Calculated properties

We ran r²SCAN+rVV10 on Gd2BiI2 in P-3m1, no. 164 and found that its maximum on-site magnetic moment is 7.13 μ_B, its saturation magnetisation μ_0M_s is 0.00 T, its modulus of the electron spin polarization P(EF) is 0.00 % and its ferromagnetic stabilization energy relative to the lowest competing magnetic order is -17 meV per magnetic atom.

We ran TDDFT on the F centre (PBE0, in an embedded cluster) on wurtzite LiBr in P63mc and found that its mean F-center absorption energy (TDDFT) is 2.93 eV, its position of the lowest-energy component of the F-center band from time-dependent DFT is 2.90 eV and its splitting of the F-center band components at the TD-DFT level is 0.11 eV.